Calculations on amorphous Sn70Si16Zn14 oxide with r2SCAN with HSE06's shift (remark: a learned potential made the glass) yield a calculated E_g (Tauc) of 2.672 eV and a refractive index (633 nm) of 1.969.

With DFT-r2SCAN, we obtain for amorphous Al0.6La0.33Mg0.07O1.05N0.28 (remark: a learned potential made the glass) a static relative permittivity of 14.732.

With DFT-HSE06, we obtain for P on O's site in amorphous LaAlO3 (remark: this method failed its lab check; a learned potential made the glass) a σ[ε(+1/0)] over sites, level referenced to the VBM of 0.36 eV, a σ[ε(0/-1)] over sites, level referenced to the VBM of 0.21 eV and a σ[ε(+1/-1)] over sites, level referenced to the VBM of 0.22 eV.

With r2SCAN+rVV10, we obtain for amorphous Zn0.51Sn0.49O1.49 (remark: a learned potential made the glass) a high-frequency dielectric constant ε_∞ of 4.23 and a static relative permittivity of 14.9.

With r2SCAN+rVV10, we obtain for amorphous Al2O3-ZrO2-K2O-B2O3 (33.3 mol% ZrO2, 14.2 mol% K2O and 11.7 mol% B2O3, balance Al2O3) (remark: a learned potential made the glass) a high-frequency dielectric constant ε_∞ of 2.83 and a static relative permittivity of 9.52.

With DFT-HSE06, we obtain for a S dopant on an O site in amorphous Hf0.3333O0.6667 (site average) (remark: this method failed its lab check; a learned potential made the glass) a transition level ε(2+/0) measured from the VBM of 2.28 eV and a transition level ε(2+/0) measured down from the CBM of 3.33 eV.

With r2SCAN+rVV10, we obtain for amorphous Se39Ga29As21Ge11 (remark: a learned potential made the glass) a high-frequency dielectric constant ε_∞ of 9.33 and a static relative permittivity of 14.1.

With r2SCAN+rVV10, we obtain for amorphous Se71Si29 (remark: a learned potential made the glass) a high-frequency dielectric constant ε_∞ of 4.86 and a static relative permittivity of 6.24.